CdPbSTe in R3m; PET-OMat-S (machine-learned potential); formation energy from the elements -0.40 eV/atom
N$_3$TaVW in Amm2; LAK (remark: doubtful: it includes the strain energy of another functional's geometry); formation energy from the elements -0.86 eV/atom
InGa2As3 in I-4m2; LDA; formation energy from the elements -0.27 eV/atom
caustic soda in R3m; PBEsol; formation energy from the elements -1.31 eV/atom; vs experimental value: NaOH (α, Cmcm): formation enthalpy = -426.6 kJ/mol (298 K)
CuH$_2$NaO$_2$ in Pm; SevenNet-l3i5 (machine-learned potential); formation energy from the elements -0.91 eV/atom
ordered TiSi$_{0.75}$Ge$_{0.25}$ in Fmmm; PBE (remark: doubtful: it includes the strain energy of another functional's geometry); formation energy from the elements -0.50 eV/atom
ordered Hf$_{0.75}$Ti$_{0.25}$O$_2$ in P$\bar{4}$m2; SevenNet-l3i5 (machine-learned potential); formation energy from the elements -3.32 eV/atom
FeGa$_2$LaPt in I$\bar{4}$m2; PBE; formation energy from the elements -0.58 eV/atom
ordered PbSe$_{0.5}$Te$_{0.5}$ in R$\bar{3}$m; PBEsol; formation energy from the elements -0.44 eV/atom
In7AlP6Sb2 in Pm; PET-OMat-S (machine-learned potential); formation energy from the elements -0.19 eV/atom
Ge5C3 in P-43m; r2SCAN (remark: doubtful: it includes the strain energy of another functional's geometry); formation energy from the elements 0.57 eV/atom
ordered Hf$_{0.5}$Zr$_{0.5}$O$_2$ in P$\bar{4}$m2; PBEsol; formation energy from the elements -3.59 eV/atom